First-principles data

- α-Ga₂O₃(0001) with a Nb overlayer: r²SCAN with HSE06 band edges (remark: this method failed its lab check) electron barrier height 0.63 eV, hole barrier height 3.99 eV